Simulation summary

[DFT-LDA] triclinic TaTiW₈ (space group P1̄) (remark: doubtful: it includes the strain energy of another functional's geometry): formation energy referenced to the C2/m phases of TiW₄ and TaW₄ = -4.032 meV per atom